Calculated properties

The reaction Ru(C6H6)(chd) → Ru(C6H6)* + chd (Ru(C6H6)(chd) = (benzene)(1,3-cyclohexadiene)ruthenium) at a full inhibitor layer of bis(dimethylamino)dimethylsilane (bound by SiMe2(NMe2)2 + H* → SiC4H12N* + C2H7N; 2.1 per nm²), less one molecule per cell, on amorphous SiO2 with 4.1 OH per nm² (1.45 nm² cell, gas at 10 Pa) was studied in transition-state theory on rev-vdW-DF2//r²SCAN+rVV10 (remark: not checked against measurements; from a constrained structure, not a true saddle; one patch of a glass that a learned potential made; the constraint may raise the top; the reference layer relaxed to a lower form; the slab has a lower form; the true top may be higher; with estimated vibrations), where its base-10 logarithm of the unimolecular rate constant from the adsorbed state in s⁻¹ at 250 °C equals -22.1.

The reaction MoO2Cl2 → MoO2Cl* + Cl* at a full inhibitor layer of acetylacetone (enol) (bound by Hacac → C5H7O2* + ½ H2; 2.7 per nm²), less one molecule per cell, on clean Cu(111) (supercell area 1.48 nm², p_gas = 10 Pa) was studied in transition-state theory on optB88-vdW//r²SCAN+rVV10 (remark: not checked against measurements; from a constrained structure, not a true saddle; the inhibitors move aside, over an unknown barrier; with estimated vibrations), where its base-10 logarithm of the unimolecular rate constant from the adsorbed state in s⁻¹ at 400 °C equals 13.1.

Within transition-state theory on optB88-vdW//r²SCAN+rVV10, the reaction O-H* + Ru(EtCp)2 → O-Ru(EtCp)* + EtCpH (Ru(EtCp)2 = bis(ethylcyclopentadienyl)ruthenium) at a full inhibitor layer of butylphosphonic acid (bound by BuPO3H2 + OH* → PC4H10O3* + H2O; 3.3 per nm²) on amorphous HfO2 with 6.7 OH per nm² (1.19 nm² cell, gas at 10 Pa) (remark: not checked against measurements; one patch of a glass that a learned potential made; with estimated vibrations) is found to have a base-10 logarithm of the unimolecular rate constant from the adsorbed state in s⁻¹ at 250 °C of -20.4.

The reaction [C6H6N]* + RuCpEt(CO)2 → [C6H6N]Ru(C5H5)Et(CO)* + CO (RuCpEt(CO)2 = dicarbonyl(cyclopentadienyl)(ethyl)ruthenium) at a full inhibitor layer of aniline (bound by aniline → C6H6N* + ½ H2; 1.9 per nm²) on clean Ru(0001) (supercell area 1.57 nm², p_gas = 10 Pa) was studied in transition-state theory on optB88-vdW//r²SCAN+rVV10 (remark: not checked against measurements; with estimated vibrations), where its base-10 logarithm of the unimolecular rate constant from the adsorbed state in s⁻¹ at 250 °C equals -7.1.

The reaction O-H* + Ru(tmm)(CO)3 → O-Ru(CO)3(tmm·H)* (Ru(tmm)(CO)3 = tricarbonyl(trimethylenemethane)ruthenium) at a full inhibitor layer of trimethoxy(propyl)silane (bound by Si(nPr)(OMe)3 + H* → SiC5H13O2* + CH4O; 1.8 per nm²) on TiN(111) capped by 1 ML O in the next-layer N positions, with one in three O bearing H (supercell area 1.62 nm², p_gas = 10 Pa) was studied in transition-state theory on rev-vdW-DF2//r²SCAN+rVV10 (remark: not checked against measurements; from a constrained structure, not a true saddle; with estimated vibrations), where its base-10 logarithm of the unimolecular rate constant from the adsorbed state in s⁻¹ at 250 °C equals -4.6.

Within transition-state theory on rev-vdW-DF2//r²SCAN+rVV10, the reaction HfCpCl3 → Hf(C5H5)Cl2* + Cl* (HfCpCl3 = trichloro(cyclopentadienyl)hafnium) at a full inhibitor layer of bis(dimethylamino)dimethylsilane (bound by SiMe2(NMe2)2 → SiC4H12N* + C2H6N*; 1.3 per nm²) on clean W(110) (supercell area 1.48 nm², p_gas = 10 Pa) (remark: not checked against measurements; with estimated vibrations) is found to have a base-10 logarithm of the unimolecular rate constant from the adsorbed state in s⁻¹ at 250 °C of -0.6.

The reaction O-H* + Mo(PhEt)2 → O-Mo(PhEt)(PhEt·H)* (Mo(PhEt)2 = bis(ethylbenzene)molybdenum) at a full inhibitor layer of acetylacetone (enol) (bound by Hacac + OH* → C5H7O2* + H2O; 3.6 per nm²) on amorphous Al₂O₃ with 7.2 OH/nm² (supercell area 1.11 nm², p_gas = 10 Pa) was studied in transition-state theory on HSE06-D3(BJ)//r²SCAN+rVV10 (remark: not checked against measurements; a higher saddle may lie on the way; crowded by its periodic images; one patch of a glass that a learned potential made; the slab has a lower form; with estimated vibrations), where its base-10 logarithm of the unimolecular rate constant from the adsorbed state in s⁻¹ at 250 °C equals -36.6.

The reaction [C5H7O2]* + MoO2Cl2 → Cl* + [C5H7O2]MoO2Cl* at a full inhibitor layer of acetylacetone (enol) (bound by Hacac + OH* → C5H7O2* + H2O; 3.0 per nm²) on hydroxylated m-ZrO₂(1̄11), bridging OH coverage 4.5 nm⁻² (supercell area 1.33 nm², p_gas = 10 Pa) was studied in transition-state theory on HSE06-D3(BJ)//r²SCAN+rVV10 (remark: not checked against measurements; an unconfirmed saddle; with estimated vibrations), where its base-10 logarithm of the unimolecular rate constant from the adsorbed state in s⁻¹ at 400 °C equals 6.0.

Within transition-state theory on optB88-vdW//r²SCAN+rVV10, the reaction N-H* + MoO2(acac)2 → N-MoO(OH)(acac)2* (MoO2(acac)2 = bis(acetylacetonato)dioxomolybdenum) on a-Si₃N₄ slab terminated by NH₂ (4.3 nm⁻²) and NH (4.3 nm⁻²) (supercell area 2.33 nm², p_gas = 10 Pa) (remark: r2SCAN+rVV10 missed its lab check on sticking probabilities; its edge-sharing tetrahedra may be unusually reactive; one patch of a glass that a learned potential made; the slab has a lower form; with estimated vibrations) is found to have a base-10 logarithm of the unimolecular rate constant from the adsorbed state in s⁻¹ at 250 °C of 4.7.

The reaction aniline → C6H6N* + H* (by C-H scission) on bare Rh(111) (0.99 nm² cell, gas at 10 Pa) was studied in transition-state theory on rev-vdW-DF2//r²SCAN+rVV10 (remark: this method missed its lab check on sticking probabilities; its electronic state is in doubt; r2SCAN+rVV10's magnetism here may be an artefact; with estimated vibrations), where its base-10 logarithm of the unimolecular rate constant from the adsorbed state in s⁻¹ at 250 °C equals 3.5.

The reaction Ge-H* + Si2H6 → Ge-SiH3* + SiH4 on H-covered Si₀.₅Ge₀.₅(100)-(2×1) in which both atoms of every dimer carry one H each (supercell area 1.22 nm², p_gas = 10 Pa) was studied in transition-state theory on HSE06-D3(BJ)//r²SCAN+rVV10 (remark: r2SCAN+rVV10 missed its lab check on sticking probabilities; one random arrangement of the alloy; with estimated vibrations), where its base-10 logarithm of the unimolecular rate constant from the adsorbed state in s⁻¹ at 250 °C equals -8.0.

Within transition-state theory on optB88-vdW//r²SCAN+rVV10, the reaction Mo(NtBu)2(NMe2)2 → Mo(NtBu)(NMe2)2* + NtBu* (Mo(NtBu)2(NMe2)2 = bis(tert-butylimido)bis(dimethylamido)molybdenum) at a full inhibitor layer of 3-hexyne (bound by hexyne → C6H9* + ½ H2; 3.3 per nm²) on clean Mo(110) (supercell area 1.54 nm², p_gas = 10 Pa) (remark: not checked against measurements; from a constrained structure, not a true saddle; its electronic state is in doubt; with estimated vibrations) is found to have a base-10 logarithm of the unimolecular rate constant from the adsorbed state in s⁻¹ at 250 °C of -49.8.

Within transition-state theory on optB88-vdW//r²SCAN+rVV10, the reaction MoOF4 → MoOF3* + F* on amorphous TiO2 with 4.1 OH per nm² (1.46 nm² cell, gas at 10 Pa) (remark: r2SCAN+rVV10 missed its lab check on sticking probabilities; a lower path may exist; one patch of a glass that a learned potential made; with estimated vibrations) is found to have a base-10 logarithm of the unimolecular rate constant from the adsorbed state in s⁻¹ at 250 °C of 7.1.

Within transition-state theory on optB88-vdW//r²SCAN+rVV10, the reaction Ru(tmm)(CO)3 → Ru(tmm)(CO)2* + CO (Ru(tmm)(CO)3 = tricarbonyl(trimethylenemethane)ruthenium) at a full inhibitor layer of trimethoxy(propyl)silane (bound by Si(nPr)(OMe)3 + H* → SiC5H13O2* + CH4O; 1.6 per nm²), less one molecule per cell, on amorphous Ta₂O₅ with 4.7 OH/nm² (supercell area 1.27 nm², p_gas = 10 Pa) (remark: not checked against measurements; an unconfirmed saddle; one patch of a glass that a learned potential made; the slab has a lower form; with estimated vibrations) is found to have a base-10 logarithm of the unimolecular rate constant from the adsorbed state in s⁻¹ at 250 °C of -1.6.

Within transition-state theory on optB88-vdW//r²SCAN+rVV10, the reaction MoO2Cl2 → MoO2Cl* + Cl* at a full inhibitor layer of ethanol (bound by EtOH → C2H5O* + ½ H2; 5.4 per nm²) on clean Co(0001) (supercell area 1.47 nm², p_gas = 10 Pa) (remark: not checked against measurements; from a constrained structure, not a true saddle; the adsorbed precursor is ionized, so this holds only at about one per cell; the inhibitors move aside, over an unknown barrier; the top may be a constrained point on the way into the layer; with estimated vibrations) is found to have a base-10 logarithm of the unimolecular rate constant from the adsorbed state in s⁻¹ at 400 °C of 8.4.

The reaction O-H* + PH2(tBu) → O-PH(tBu)* + H2 (PH2(tBu) = (tert-butyl)phosphine) on NH₂/OH/NH-terminated amorphous Si₂N₂O (1.7, 3.4 and 3.4 groups/nm², respectively) (supercell area 1.18 nm², p_gas = 10 Pa) was studied in transition-state theory on optB88-vdW//r²SCAN+rVV10 (remark: r2SCAN+rVV10 missed its lab check on sticking probabilities; its edge-sharing tetrahedra may be unusually reactive; one patch of a glass that a learned potential made; the slab has a lower form; with estimated vibrations), where its base-10 logarithm of the unimolecular rate constant from the adsorbed state in s⁻¹ at 250 °C equals -11.4.

The reaction Hf(MeCp)2Me(OMe) → Hf(MeCp)2(OMe)* + Me* (opening one of the surface's Si-Si bonds; Hf(MeCp)2Me(OMe) = methoxo(methyl)bis(methylcyclopentadienyl)hafnium) on Si(100)-(2×1), with one H on each dimer atom (1.18 nm² cell, gas at 10 Pa) was studied in transition-state theory on optB88-vdW//r²SCAN+rVV10 (remark: r2SCAN+rVV10 missed its lab check on sticking probabilities; from a constrained structure, not a true saddle; with estimated vibrations), where its base-10 logarithm of the unimolecular rate constant from the adsorbed state in s⁻¹ at 250 °C equals -0.4.